Calculated properties

Calculations on ZrNb$_{3}$B$_{8}$ (#191) with PBEsol yield a DOS within ~0.4 eV of E$_{F}$ of 0.292 states/eV per atom.